1. rutile tin dioxide (P42/mnm), Mn incorporated on the Sn sublattice, charge 0, spin 3/2, about D2h symmetry, nucleus: Sn with 6 O at 2.05 to 2.08 Å, 3.15 Å from the atom with the most spin, mean of 2 alike: PBEsol on HSE06 geometries Voronoi spin population of the atom 0.009 electrons
2. hexagonal lanthana, Hf–vacancy defect pair (Hf_La–V_La), charge -3, spin 1/2, about C1 symmetry, nucleus: La with 7 O at 2.32 to 2.76 Å, 6.77 Å from the atom with the most spin: DD-PBE0 on HSE06 geometries (remark: not fully relaxed; probably depends on the cell's size) Voronoi spin population of the atom 0.005 electrons
3. polar orthorhombic (Pca21) HfO2 with Nd on 6.25% of the cation sites and compensating vacancies on 1.56% of the O sites, clamped to the polar phase's (111) plane at +2% biaxial strain, in its own lowest orientation, one quasi-random Hf30Nd2O63 cell: HSE06 on r2SCAN+rVV10 geometries (remark: not checked against measurements) energy relative to the polar o-phase (Pca2_1) film 0.0 meV per formula unit
4. zincblende gallium phosphide (F-43m), antisite P on the Ga sublattice, charge +1, spin 1/2, about C3v symmetry, nucleus: Ga with 4 P at 2.36 to 2.37 Å, 9.86 Å from the atom with the most spin, mean of 3 alike: DD-PBE0 on HSE06 geometries Voronoi spin population of the atom 0.004 electrons
5. one Cl atom on free-standing monolayer H-phase MoS2 with a single S → O substitution in the upper S layer, at the maximum of the minimum-energy path through the sheet: r2SCAN+rVV10 (remark: bonds of the sheet break open; new bonds form within the sheet) harmonic frequency of the adsorbate's highest mode (frozen substrate) 445 cm⁻¹, guest harmonic frequency ω (mode 2 in descending order, sheet held rigid) 252 cm⁻¹, harmonic wavenumber ν̃ of the 3rd highest guest mode (rigid sheet) 169 cm⁻¹
6. low-density amorphous InGaZnO4 (5.24 g/cm³), Zn atom (with a share of the trapped electrons; neighbours O at 1.92 and 2.05 Å; H at 1.81 Å; nearest metal In at 2.54 Å; 1.25 Å from the defect) at an O vacancy with one H 2.5 Å away (charge -1; as H on metal; the missing O was bonded to 1 In and 2 Zn; the metals nearest to the vacant site are Zn at 1.2 Å, In at 1.9 Å, Zn at 2.8 Å, Ga at 3.1 Å and Ga at 3.4 Å): r2SCAN ΔSCF (remark: not checked against measurements; a learned potential made the glass; metals trap two of the electrons, and in HSE06 such forms are almost never as stable as charge +1; without the cell's charged background, about 0.2 eV higher per unit of positive charge) Zn 2p BE shift vs. mean Zn BE of the defect-free film 0.27 eV
7. C diffusion into the Al/Ru-terminated RuAl(110) surface, carbon at 1.3 atoms per nm², moving from its lowest energy minimum at depths up to 2.15 Å to its lowest at depths of 2.15 to 4.3 Å: r2SCAN+rVV10 on rescaled rev-vdW-DF2 geometries (remark: not checked against measurements; the slab may have a lower magnetic state) overall classical barrier height (ZPE excluded) 1.66 eV
8. oxygen vacancy near the interface of silicon (110) with SiO2, 2.6 Å into the amorphous SiO2 from interface 1, total charge 0, reaction: Si-Si + a free H atom → Si• + H-Si, or a bridge of H: HISS (remark: one path at one site in one model; not checked against measurements) E_init relative to the isolated neutral site and a free H atom 0.21 eV, ETS relative to the isolated neutral site and a free H atom 2.00 eV, ΔEFS vs. the neutral site and an isolated H atom -0.99 eV
9. α-Al2O3 (R-3c), interstitial Rh, charge 0, spin 1/2, about C1 symmetry, nucleus: O with 4 Al at 1.89 to 2.01 Å and 1 Rh at 2.41 Å, 2.41 Å from the atom with the most spin: PBEsol on HSE06 geometries (remark: the sign means little, as η is near 1) CQ(¹⁷O) -1.36 MHz
10. reaction [Pt(OH)4(H2O)2] + C2H5NO2 ⇌ [Pt(C2H4NO2)(OH)3(H2O)] + 2 H2O in aqueous solution, ligand, in any protonation state: glycinate: ωB97M-V/SMD//B3LYP-D4 with 12 explicit outer waters plus a DLPNO-CCSD(T) correction found without them (remark: not checked against measurements, and ωB97M-V/SMD's mean absolute error on binding constants is 2.5 log units) log K at 25 °C 13.4
11. the second transition state in the aqueous cleavage of the Ge-O bond of Ge(GeH3)3-OH (a cluster model of germanium) by water, 3 further explicit waters, in pure water, associative path; at this point: Ge-O breaks and 2 H transfers: ωB97M-V/SMD//B3LYP-D4 Wiberg bond order between the central Ge and the leaving O 0.23, partial charge on the central Ge from IAO population analysis 0.37 e, leaving-oxygen IAO charge -0.74 e
12. clean (001) face of ZrO2 in the monoclinic phase, O atom (in CH3O; bonded to C, and to 2 Zr of the surface) of reacted MeOH (split into CH3O (on Zr) and H (on O)), at a coverage of 0.93/nm²: r2SCAN on r2SCAN+rVV10 geometries (remark: the surface is metastable, as it has a lower form; other products may be lower) atoms-in-molecules (AIM) charge on O in the ground state -1.25 e, Bader charge on core-ionised O, counting the hole's positive charge -0.75 e, extra electrons in the adsorbate's Bader volumes with the core hole relative to the ground state (overestimate of charge transfer) 0.30
13. hydrogenated amorphous silicon, with 10% H (modelled as H12Si108), reaction Si-H + H2S → Si-SH + H2 of one molecule with one Si-H bond, mean over 3 typical bonds: r2SCAN on r2SCAN+rVV10 geometries (remark: barely checked against measurements; a learned potential made the glass; some cells of the glass have a lower form; probably about 0.2 eV too low, to judge by coupled cluster on molecules) TS energy (relative to the isolated molecule and bare glass) 2.19 eV
14. Si3H8 on NbSi2(10-12) with Si termination and an F precoverage of 16.3 per nm², A = 1.53 nm²: r2SCAN+rVV10//rev-vdW-DF2 (remark: the same calculation in rev-vdW-DF2 missed its lab check on clean surfaces; the surface itself rearranges; the layer rearranges into a lower form than its reference; it may split as it lands; the layer has a lower arrangement that the search missed; may include a further rebuilding of the surface) E_ads (negative if bound) -0.33 eV
15. conversion of [Ge(C2O4)(OH)3(H2O)]⁻ by C2H2O4 into [Ge(C2O4)2(OH)(H2O)]⁻ plus 2 H2O in aqueous solution, ligand, in any protonation state: oxalate: ωB97M-V/SMD//B3LYP-D4 with no outer waters (remark: not checked against measurements, and ωB97M-V/SMD's mean absolute error on binding constants is 9.3 log units) log K at 25 °C 8.8, standard Gibbs free energy of reaction at 25 °C -50.4 kJ mol⁻¹
16. trivalent Si center back-bonded to two Si atoms and one O atom near the Si(001)/Al2O3 interface, 0.6 Å into the Si from interface 2, the lower (001) face of Si against Al2O3, total charge 0, reaction: Si-H → H in one of that atom's back bonds: HISS (remark: one path at one site in one model; the same calculation in HSE06 missed its lab check) ETS − EIS 2.29 eV, Ea,rev 0.10 eV, reaction energy ΔEr (EFS − EIS) 2.19 eV
17. rutile germania (P42/mnm), Cr incorporated on the Ge sublattice, charge +1, spin 1/2, about D2h symmetry, nucleus: Cr with 6 O at 1.84 to 1.88 Å, part of the defect and with the most spin: PBEsol on HSE06 geometries Voronoi spin population of the atom 1.093 electrons
18. surface reaction Rh(PF3)* ⟶ Rh* + PF3* over mixed Al–Rh-terminated RhAl (110) bearing 4.0 Al(CH3) per nm² of precoverage, A = 1.01 nm²: harmonic transition-state theory on RPBE//rev-vdW-DF2 decadic logarithm of the forward rate coefficient in s⁻¹ at 200 °C 1.8, decadic logarithm of the forward rate coefficient in s⁻¹ at 300 °C 3.8, decadic logarithm of the forward rate coefficient in s⁻¹ at 400 °C 5.2, log10(k_rev/s⁻¹) at 300 °C, per site at unit coverages 2.3
19. polar orthorhombic (Pca21) ZrO2 with Al on 3.12% of the cation sites and V on 3.12% of the cation sites, stress-free, one quasi-random Zr30AlVO64 cell, uniform polarization reversal with oxygen crossing the cation planes, through Pbcm: r2SCAN+rVV10 (remark: not checked against measurements) energy barrier for polarization reversal 125.1 meV per formula unit, energy difference between the reversed and initial states at fixed dopant positions -2.8 meV per formula unit, half the switched polarization along c 74.9 μC/cm2
20. surface reaction Si3H8_ads → SiH3SiHSiH3_ads + H_ads on NiSi(010) terminated by both Ni and Si atoms (axis convention b < a < c): harmonic transition-state theory on optB88-vdW//rev-vdW-DF2 (remark: the same calculation in rev-vdW-DF2 missed its lab check on barriers; the surface itself rearranges; an adsorbate has partly split; further bonds break past the saddle) log10(k_rev/s⁻¹) at 300 °C, per site at unit coverages 4.7
21. bare Ge(001)-2×1 surface, reaction AsH3(g) → AsH2* + H* (dissociative adsorption; AsH2 goes to the B atom and H to the Ge atom) at the two atoms of one dimer (bare Ge and bare B), surface supercell of 2.56 nm²: HSE06-D3(BJ)//r2SCAN+rVV10 (remark: r2SCAN+rVV10 missed its lab check on barriers) activation barrier relative to the adsorbed state 0.76 eV, relative energy of the transition state (zero = separated reactants) -0.38 eV, Ea,rev 1.38 eV
22. amorphous InGaZnO_x (In/Ga/Zn molar ratio 3/2/1), O atom (bonded to 2 In and 1 Ga; 2.65 Å from the defect) at an O vacancy holding two H (charge 0; as two H on metals; the missing O was bonded to 1 In and 2 Ga; nearest metals Ga at 2.1 Å, In at 2.1 Å, Ga at 2.4 Å, Ga at 3.2 Å and In at 3.7 Å): r2SCAN meta-GGA (remark: not checked against measurements; a learned potential made the glass; with the core hole its sign may differ) O 1s binding energy shift in the initial-state approximation, relative to the O mean in the pristine film -0.52 eV, initial-state O 1s core-level binding energy shift relative to the same atom in the defect-free structure -0.15 eV
23. vacant Al site near the boundary between Al2O3 and Al0.25Ga0.75N(0001), 0.8 Å into the Al0.25Ga0.75N from interface 1, the Ga face, (0001), of Al0.25Ga0.75N against Al2O3, at a site bonded to 3 N + 1 O, Fermi level at the VBM of Al0.25Ga0.75N, against fcc Al: HISS (remark: one site in one model; a hybrid's energy for a metal is a doubtful reference; not checked against measurements) formation energy (q = -1) 11.22 eV, formation energy (q = -2) 13.60 eV, formation energy (q = -3) 16.50 eV
24. CoSi2 (Fm-3m), interstitial Ir: RPBE on r2SCAN geometries (remark: not checked against measurements; it pushes an atom of Co off its site) dissolution energy of Ir, referenced to bulk Ir -0.65 eV